HSE06 on r²SCAN geometries run on amorphous In-Zn mixed oxide with a molar In-to-Zn ratio of 1:5, H atom (of a hydroxyl; nearest O at 1.006 and 1.64 Å; its O has Zn at 1.97 Å (which has 4 O), Zn at 2.13 Å (4 O), In at 2.30 Å (5 O)) at interstitial H (charge -1; as a hydroxyl; nearest metals Zn at 2.3 Å, Zn at 2.3 Å, Zn at 2.5 Å, Zn at 2.5 Å and In at 2.6 Å) (remark: such values missed their lab check, which had only other elements; a learned potential made the glass; it may ionize in a larger cell; metals trap two of the electrons, and in HSE06 such forms are almost never as stable as charge +1) finished: ²H QCC (C_Q) = 0.176 MHz, EFG tensor asymmetry = 0.05
HSE06 on r²SCAN geometries run on amorphous In-Ga mixed oxide with a molar In-to-Ga ratio of 1:2, H atom (neighbours Ga at 1.51 Å (which has 3 O); nearest O at 2.10 and 2.59 Å) at an O vacancy with one H 3.4 Å away (charge +1; as H on metal; the missing O was bonded to 1 In and 3 Ga; the metals nearest to the vacant site are Ga at 1.8 Å, Ga at 2.0 Å, Ga at 2.2 Å, In at 2.7 Å and Ga at 3.3 Å) (remark: such values missed their lab check, which had only other elements; a learned potential made the glass) finished: ²H QCC (C_Q) = 0.090 MHz, EFG tensor asymmetry = 0.05
HSE06 on r²SCAN geometries run on amorphous In-Ga-Zn oxide (In:Ga:Zn = 4:1:1), H atom (neighbours Ga at 1.55 Å (which has 3 O); nearest O at 2.48 and 2.55 Å) at an O vacancy holding one H (charge -1; as H on metal; the missing O was bonded to 1 In and 2 Ga; nearest metals Ga at 1.6 Å, In at 1.7 Å, Ga at 2.1 Å, In at 3.5 Å and In at 3.6 Å) (remark: such values missed their lab check, which had only other elements; a learned potential made the glass; it may ionize in a larger cell; metals trap two of the electrons, and in HSE06 such forms are almost never as stable as charge +1) finished: ²H QCC (C_Q) = 0.078 MHz, EFG tensor asymmetry = 0.04
r²SCAN run on amorphous Ga-Zn mixed oxide with a molar Ga-to-Zn ratio of 2:1, H atom (neighbours Zn at 1.66 Å (which has 4 O), Ga at 1.69 Å (3 O); nearest O at 2.60 and 2.60 Å) at interstitial H (charge -1; as H on metal; nearest metals Zn at 1.7 Å, Ga at 1.7 Å, Ga at 3.2 Å, Ga at 3.3 Å and Ga at 3.4 Å) (remark: such values missed their lab check, which had only other elements; a learned potential made the glass; usually not the lowest form at this charge; includes a lasting rearrangement of the glass) finished: ²H QCC (C_Q) = 0.065 MHz, EFG tensor asymmetry = 0.45
HSE06 on r²SCAN geometries run on amorphous In-Ga oxide (In:Ga = 1:5), H atom (neighbours Ga at 1.62 Å (which has 3 O), In at 2.07 Å (5 O); nearest O at 2.76 and 2.78 Å) at an O vacancy holding one H (charge +1; as H on metal; the missing O was bonded to 1 In and 2 Ga; nearest metals Ga at 1.6 Å, In at 2.3 Å, Ga at 2.7 Å, Ga at 2.9 Å and Ga at 3.2 Å) (remark: such values missed their lab check, which had only other elements; a learned potential made the glass; includes a lasting rearrangement of the glass) finished: ²H QCC (C_Q) = 0.066 MHz, EFG tensor asymmetry = 0.36
r²SCAN run on amorphous Ga-Zn mixed oxide with a molar Ga-to-Zn ratio of 5:1, H atom (neighbours Ga at 1.66 Å (which has 3 O), Ga at 1.77 Å (3 O); nearest O at 2.55 and 2.65 Å) at an O vacancy holding one H (charge +1; as H on metal; the missing O was bonded to 3 Ga and 1 Zn; nearest metals Ga at 1.7 Å, Ga at 2.1 Å, Ga at 2.3 Å, Zn at 2.8 Å and Ga at 3.5 Å) (remark: such values missed their lab check, which had only other elements; a learned potential made the glass) finished: ²H QCC (C_Q) = 0.070 MHz, EFG tensor asymmetry = 0.32
LAK on r²SCAN geometries run on amorphous In-Zn mixed oxide with a molar In-to-Zn ratio of 1:2, H atom (neighbours Zn at 1.67 Å (which has 3 O), Zn at 1.70 Å (4 O); nearest O at 2.46 and 2.54 Å) at an O vacancy holding one H (charge -1; as H on metal; the missing O was bonded to 4 Zn; nearest metals Zn at 1.6 Å, Zn at 1.6 Å, Zn at 1.8 Å, Zn at 2.1 Å and Zn at 3.3 Å) (remark: such values missed their lab check, which had only other elements; a learned potential made the glass; it may ionize in a larger cell; metals trap two of the electrons, and in HSE06 such forms are almost never as stable as charge +1; the sign means little, as η is near 1) finished: ²H QCC (C_Q) = -0.043 MHz, EFG tensor asymmetry = 0.89
HSE06 on r²SCAN geometries run on amorphous form of In2O3, H atom (neighbours In at 1.88 Å (which has 4 O); nearest O at 2.59 and 2.74 Å) at interstitial H (charge -1; as H on metal; nearest metals In at 1.9 Å, In at 2.7 Å, In at 2.9 Å, In at 3.1 Å and In at 3.2 Å) (remark: such values missed their lab check, which had only other elements; a learned potential made the glass; usually not the lowest form at this charge) finished: ²H QCC (C_Q) = 0.036 MHz, EFG tensor asymmetry = 0.21
LAK on r²SCAN geometries run on amorphous In-Ga-Zn-O (In:Ga:Zn = 1:3:6), H atom (of a hydroxyl; nearest O at 0.973 and 2.10 Å; its O has Zn at 1.97 Å (which has 4 O), Zn at 2.10 Å (3 O), Zn at 2.12 Å (4 O)) at interstitial H (charge -1; as a hydroxyl; nearest metals Zn at 2.6 Å, Zn at 2.7 Å, Zn at 2.9 Å, Ga at 3.0 Å and In at 3.2 Å) (remark: such values missed their lab check, which had only other elements; a learned potential made the glass; it may ionize in a larger cell; metals trap two of the electrons, and in HSE06 such forms are almost never as stable as charge +1) finished: ²H QCC (C_Q) = 0.275 MHz, EFG tensor asymmetry = 0.04
LAK on r²SCAN geometries run on amorphous In-Ga-Zn oxide (In:Ga:Zn = 5:1:3), H atom (of a hydroxyl; nearest O at 0.985 and 2.30 Å; its O has In at 2.19 Å (which has 6 O), In at 2.32 Å (5 O), In at 2.41 Å (6 O); H at 1.59 Å) at two interstitial H from a split H2 (charge 0; as one H on metal and a hydroxyl; the metals nearest to either H are Zn at 1.7 Å, Zn at 2.0 Å, In at 2.5 Å, In at 2.6 Å and In at 2.6 Å) (remark: such values missed their lab check, which had only other elements; a learned potential made the glass) finished: ²H QCC (C_Q) = 0.236 MHz, EFG tensor asymmetry = 0.04